- rhombohedral Mn₃NiY₂ [R3̄m]: r2SCAN maximum local magnetic moment 3.69 Bohr magnetons, μ_0M_s 0.00 T, magnitude of the spin polarization at the Fermi level 0.00 %, energetic preference for ferromagnetism over the lowest-lying alternative ordering -95 meV per magnetic atom
- ScBe3AlC3 [R3m]: HSE06 theoretical E_g^dir 2.54 eV